monoclinic calcium metaniobate (space group C2/m) by PBEsol (remark: doubtful) -> reciprocal of the direction-averaged inverse hole effective mass 1.374 m₀
cinnabar (mercury sulfide) (space group P3₂21), under +3% shear between [1-100] and [11-20] by MS0 -> reciprocal of the direction-averaged inverse hole effective mass 1.101 m₀
tetragonal AgB₂LiS₄ (space group I-4), under +1.12% shear between [110] and [001] by PBEsol (remark: doubtful) -> reciprocal of the direction-averaged inverse hole effective mass 0.986 m₀
monoclinic CsIO₂ (space group C2/c) by PBEsol -> reciprocal of the direction-averaged inverse hole effective mass 1.661 m₀, median optical transition energy 6.715 eV